With DD-PBE0 on HSE06 geometries, we obtain for Al on Hf's site next to W on Hf's site in monoclinic HfO2 [P21/c] (charge -1, spin 1, about C1 symmetry, nucleus: O with 1 W at 2.14 Å and 3 Hf at 2.15 to 2.26 Å, 2.14 Å from the atom with the most spin) an isotropic hyperfine parameter a for ¹⁷O of 0.58 MHz, an axial component of the ¹⁷O hyperfine tensor, (A∥ − A_iso)/2 of 2.28 MHz, an eQV_zz/h at the ¹⁷O nucleus of -1.93 MHz and a spin-up minus spin-down electron count in the atom's Voronoi cell of 0.068 electrons.
With r2SCAN on HSE06 geometries, we obtain for a Hf atom occupying an Al lattice site next to an Y atom occupying an Al lattice site in sapphire (Al2O3) (charge 0, spin 1/2, about C3 symmetry, nucleus: O with 3 Al at 1.84 to 1.98 Å and 1 Hf at 2.04 Å, 2.04 Å from the atom with the most spin, mean of 3 alike) (remark: in a test radical the isotropic part was over 25% off the all-electron value) an isotropic hyperfine parameter a for ¹⁷O of -1.63 MHz and an axial component of the ¹⁷O hyperfine tensor, (A∥ − A_iso)/2 of -2.46 MHz.
With DD-PBE0 on HSE06 geometries, we obtain for a Nb atom occupying a Zr lattice site next to a Sc atom occupying a Zr lattice site in monoclinic ZrO2 [P2_1/c] (charge +1, spin 1/2, about C1 symmetry, nucleus: O with 2 Zr at 2.05 Å and 1 Sc at 2.14 Å, 2.7 Å from the atom with the most spin) (remark: a lower, rearranged state exists) an isotropic hyperfine parameter a for ¹⁷O of -6.92 MHz, an axial component of the ¹⁷O hyperfine tensor, (A∥ − A_iso)/2 of -8.73 MHz, an eQV_zz/h at the ¹⁷O nucleus of 0.95 MHz and a spin-up minus spin-down electron count in the atom's Voronoi cell of 0.050 electrons.